Computed values

[DFT (PBEsol)] FePt2Ni2 in R-3m, (10-11) facet, 9.1 Å film: net magnetic moment μ = 0.89 μB/atom
[rev-vdW-DF2] TaPtSe4 in P-3m1, In_{Pt}, 1 in 4: length of lattice vector a = 3.624 Å, c-axis lattice parameter = 11.89 Å, average distance from the dopant site to its 6 nearest neighbors = 2.677 Å, lattice volume change on a per-atom basis = 1.599 %
[PBE+D3] RbLaAu4O8 in I-4, neutral V_{O} (site 2 of 2), 28-atom cell, from the pure elements (remark: doubtful: it includes the strain energy of another functional's geometry): defect formation enthalpy ΔHf = 1.68 eV
[DFT (PBEsol)] MgS in P63mc, neutral V_{Mg} (site 1 of 2), 32-atom cell: avg. 1NN radial relaxation around the defect (+ outward, − inward) = 0.191 Å, maximum host-atom displacement = 0.335 Å
[DFT (PBEsol)] fcc Cu, Al_{Cu}, 1 in 27: near-Fermi-level density of states (DOS, window half-width ≈ 0.4 eV) = 0.277 states/eV per atom
[DFT (PBE)] ZnCdSn2O6 in R3 (remark: doubtful): relative permittivity εr (electronic contribution, averaged over directions) = 5.019, direction-averaged n(0) = 2.240
[r2SCAN meta-GGA] LaTi3Si4 in Pm, Sb substituting for Si (site 3 of 4), 12.5% Sb: near-Fermi-level density of states (DOS, window half-width ≈ 0.4 eV) = 0.565 states/eV per atom
[DFT (PBEsol)] ordered KBr0.75Cl0.25 in Im-3m: longitudinal sound velocity vl (polycrystalline) = 3.281 km/s, speed of sound (shear waves, polycrystal) = 1.822 km/s, θD from elastic constants = 195.5 K